HSE06 with spin–orbit coupling run on Zn0.375Cd0.625Se/Cd0.1875Mg0.8125S0.4375Se0.5625 heterojunction, (001) orientation, at the in-plane lattice constant of InP finished: ΔE_c (Cd0.1875Mg0.8125S0.4375Se0.5625 relative to Zn0.375Cd0.625Se) = 0.800 eV, ΔE_v (Zn0.375Cd0.625Se relative to Cd0.1875Mg0.8125S0.4375Se0.5625) = 0.834 eV, computed energy gap of Zn0.375Cd0.625Se = 1.62 eV, computed energy gap of Cd0.1875Mg0.8125S0.4375Se0.5625 = 3.25 eV
HSE06 with spin–orbit coupling run on Al0.8125Ga0.1875As0.6875P0.3125/GaAs heterojunction, (001) orientation, at the in-plane lattice constant of GaAs finished: ΔE_c (GaAs relative to Al0.8125Ga0.1875As0.6875P0.3125) = -0.0355 eV, ΔE_v (Al0.8125Ga0.1875As0.6875P0.3125 relative to GaAs) = -0.579 eV, computed energy gap of Al0.8125Ga0.1875As0.6875P0.3125 = 1.92 eV, computed energy gap of GaAs = 1.30 eV
a dielectric-dependent hybrid with spin–orbit coupling run on Sr0.5Pb0.5Ti0.75Ge0.25O3/LaAlO3 on Sr0.5Pb0.5Ti0.75Ge0.25O3(001) (remark: this method failed a lab check: barrier for electrons) finished: ΔE_c (LaAlO3 relative to Sr0.5Pb0.5Ti0.75Ge0.25O3) = 1.69 eV
HSE06 with spin–orbit coupling run on In0.125Ga0.875As/In0.5625Al0.25Ga0.1875As0.1875P0.8125 heterojunction, (001) orientation, at the in-plane lattice constant of GaAs finished: ΔE_c (In0.5625Al0.25Ga0.1875As0.1875P0.8125 relative to In0.125Ga0.875As) = 0.343 eV, ΔE_v (In0.125Ga0.875As relative to In0.5625Al0.25Ga0.1875As0.1875P0.8125) = 0.500 eV, computed energy gap of In0.125Ga0.875As = 1.09 eV, computed energy gap of In0.5625Al0.25Ga0.1875As0.1875P0.8125 = 1.93 eV
HSE06 with spin–orbit coupling run on InAs0.875P0.125/InAs0.125P0.875 heterojunction, (001) orientation, at the in-plane lattice constant of GaSb finished: ΔE_c (InAs0.125P0.875 relative to InAs0.875P0.125) = 0.353 eV, ΔE_v (InAs0.875P0.125 relative to InAs0.125P0.875) = 0.161 eV, computed energy gap of InAs0.875P0.125 = 0.344 eV, computed energy gap of InAs0.125P0.875 = 0.858 eV
HSE06 with spin–orbit coupling run on Ge/Si0.5625Ge0.4375 heterojunction, (001) orientation, at the in-plane lattice constant of Ge finished: ΔE_c (Si0.5625Ge0.4375 relative to Ge) = -0.395 eV, ΔE_v (Ge relative to Si0.5625Ge0.4375) = 0.319 eV, computed energy gap of Ge = 0.716 eV, computed energy gap of Si0.5625Ge0.4375 = 0.640 eV
HSE06 with spin–orbit coupling run on Si0.34375Ge0.65625/Si0.90625Sn0.09375 heterojunction, (001) orientation, at the in-plane lattice constant of Si finished: ΔE_c (Si0.90625Sn0.09375 relative to Si0.34375Ge0.65625) = -0.270 eV, computed energy gap of Si0.34375Ge0.65625 = 0.668 eV, computed energy gap of Si0.90625Sn0.09375 = 0.693 eV
HSE06 with spin–orbit coupling run on Ge/Si0.375Ge0.625 on Ge(110) finished: ΔE_c (Si0.375Ge0.625 relative to Ge) = -0.0556 eV, ΔE_v (Ge relative to Si0.375Ge0.625) = 0.243 eV, computed energy gap of Ge = 0.716 eV, computed energy gap of Si0.375Ge0.625 = 0.903 eV
HSE06 with spin–orbit coupling run on In0.1875Al0.8125As/Al0.6875Ga0.3125Sb heterojunction, (001) orientation, at the in-plane lattice constant of AlAs0.4375Sb0.5625 finished: ΔE_c (Al0.6875Ga0.3125Sb relative to In0.1875Al0.8125As) = 0.243 eV, ΔE_v (In0.1875Al0.8125As relative to Al0.6875Ga0.3125Sb) = -0.830 eV, computed energy gap of In0.1875Al0.8125As = 1.65 eV, computed energy gap of Al0.6875Ga0.3125Sb = 1.07 eV
HSE06 with spin–orbit coupling run on InAs/Hg0.375Cd0.625Se heterojunction, (110) orientation, at the in-plane lattice constant of InAs (remark: this method failed a lab check: barrier for electrons) finished: ΔE_c (Hg0.375Cd0.625Se relative to InAs) = -0.0472 eV
HSE06 with spin–orbit coupling run on ZnTe/Hg0.6875Cd0.3125S heterojunction, (001) orientation, at the in-plane lattice constant of ZnTe finished: ΔE_c (Hg0.6875Cd0.3125S relative to ZnTe) = -1.91 eV, ΔE_v (ZnTe relative to Hg0.6875Cd0.3125S) = 0.593 eV, computed energy gap of ZnTe = 1.99 eV, computed energy gap of Hg0.6875Cd0.3125S = 0.674 eV
HSE06 with spin–orbit coupling run on AlAs/In0.375Al0.625As heterojunction, (001) orientation, at the in-plane lattice constant of In0.375Al0.625As finished: ΔE_c (In0.375Al0.625As relative to AlAs) = 0.103 eV, ΔE_v (AlAs relative to In0.375Al0.625As) = -0.115 eV, computed energy gap of AlAs = 1.74 eV, computed energy gap of In0.375Al0.625As = 1.73 eV
HSE06 with spin–orbit coupling run on GaSb/Zn0.75Cd0.25Te heterojunction, (110) orientation, at the in-plane lattice constant of GaSb (remark: this method failed a lab check: barrier for electrons) finished: ΔE_c (Zn0.75Cd0.25Te relative to GaSb) = 0.444 eV
HSE06 with spin–orbit coupling run on InAs0.8125Sb0.1875/InAs heterojunction, (001) orientation, at the in-plane lattice constant of GaSb finished: ΔE_c (InAs relative to InAs0.8125Sb0.1875) = -0.0589 eV, ΔE_v (InAs0.8125Sb0.1875 relative to InAs) = 0.211 eV, computed energy gap of InAs0.8125Sb0.1875 = 0.111 eV, computed energy gap of InAs = 0.263 eV
HSE06 with spin–orbit coupling run on Si0.6875Ge0.3125/Si0.375Ge0.625 heterojunction, (110) orientation, at the in-plane lattice constant of Si0.5Ge0.5 finished: ΔE_c (Si0.375Ge0.625 relative to Si0.6875Ge0.3125) = 0.161 eV, ΔE_v (Si0.6875Ge0.3125 relative to Si0.375Ge0.625) = -0.256 eV, computed energy gap of Si0.6875Ge0.3125 = 0.997 eV, computed energy gap of Si0.375Ge0.625 = 0.902 eV
HSE06 with spin–orbit coupling run on Cd0.0625Mg0.9375Se/In0.5625Al0.4375As0.9375P0.0625 heterojunction, (110) orientation, at the in-plane lattice constant of Cd0.0625Mg0.9375Se (remark: this method failed a lab check: barrier for electrons) finished: ΔE_c (In0.5625Al0.4375As0.9375P0.0625 relative to Cd0.0625Mg0.9375Se) = -0.546 eV
HSE06 with spin–orbit coupling run on In0.3125Al0.6875P/Al0.0625Ga0.9375As0.1875P0.8125 heterojunction, (001) orientation, at the in-plane lattice constant of GaAs finished: ΔE_c (Al0.0625Ga0.9375As0.1875P0.8125 relative to In0.3125Al0.6875P) = 0.102 eV, ΔE_v (In0.3125Al0.6875P relative to Al0.0625Ga0.9375As0.1875P0.8125) = -0.533 eV, computed energy gap of In0.3125Al0.6875P = 2.09 eV, computed energy gap of Al0.0625Ga0.9375As0.1875P0.8125 = 1.66 eV
HSE06 with spin–orbit coupling run on GaAs/In0.1875Al0.3125Ga0.5As heterojunction, (110) orientation, at the in-plane lattice constant of GaAs finished: ΔE_c (In0.1875Al0.3125Ga0.5As relative to GaAs) = 0.187 eV, ΔE_v (GaAs relative to In0.1875Al0.3125Ga0.5As) = 0.0736 eV, computed energy gap of GaAs = 1.30 eV, computed energy gap of In0.1875Al0.3125Ga0.5As = 1.56 eV
HSE06 with spin–orbit coupling run on Si0.09375Ge0.90625/Hg0.3125Zn0.6875S0.375Se0.625 heterojunction, (110) orientation, at the in-plane lattice constant of Ge (remark: this method failed a lab check: barrier for electrons) finished: ΔE_c (Hg0.3125Zn0.6875S0.375Se0.625 relative to Si0.09375Ge0.90625) = -0.476 eV
HSE06 with spin–orbit coupling run on In0.5Ga0.5P/AlP heterojunction, (001) orientation, at the in-plane lattice constant of GaAs finished: ΔE_c (AlP relative to In0.5Ga0.5P) = -0.471 eV, ΔE_v (In0.5Ga0.5P relative to AlP) = 0.417 eV, computed energy gap of In0.5Ga0.5P = 1.94 eV, computed energy gap of AlP = 1.89 eV
HSE06 with spin–orbit coupling run on Si0.75Ge0.25/Si0.71875Ge0.15625Sn0.125 heterojunction, (001) orientation, at the in-plane lattice constant of Si finished: ΔE_c (Si0.71875Ge0.15625Sn0.125 relative to Si0.75Ge0.25) = -0.0574 eV, ΔE_v (Si0.75Ge0.25 relative to Si0.71875Ge0.15625Sn0.125) = -0.351 eV, computed energy gap of Si0.75Ge0.25 = 0.935 eV, computed energy gap of Si0.71875Ge0.15625Sn0.125 = 0.527 eV
HSE06 with spin–orbit coupling run on ZnO/Mg0.125Zn0.875O on Cd0.125Zn0.875O(10−10) finished: ΔE_c (Mg0.125Zn0.875O relative to ZnO) = 0.159 eV, computed energy gap of ZnO = 2.40 eV, computed energy gap of Mg0.125Zn0.875O = 2.65 eV
HSE06 with spin–orbit coupling run on Zn0.25Cd0.75Se/Cd0.1875Mg0.8125S0.8125Se0.1875 heterojunction, (001) orientation, at the in-plane lattice constant of InP finished: ΔE_c (Cd0.1875Mg0.8125S0.8125Se0.1875 relative to Zn0.25Cd0.75Se) = 0.943 eV, ΔE_v (Zn0.25Cd0.75Se relative to Cd0.1875Mg0.8125S0.8125Se0.1875) = 1.06 eV, computed energy gap of Zn0.25Cd0.75Se = 1.51 eV, computed energy gap of Cd0.1875Mg0.8125S0.8125Se0.1875 = 3.51 eV
HSE06 with spin–orbit coupling run on Hg0.375Cd0.125Mg0.5Te/Hg0.6875Cd0.3125Te on CdTe(001) finished: ΔE_c (Hg0.6875Cd0.3125Te relative to Hg0.375Cd0.125Mg0.5Te) = -0.780 eV, ΔE_v (Hg0.375Cd0.125Mg0.5Te relative to Hg0.6875Cd0.3125Te) = -0.429 eV, computed energy gap of Hg0.375Cd0.125Mg0.5Te = 1.31 eV, computed energy gap of Hg0.6875Cd0.3125Te = 0.105 eV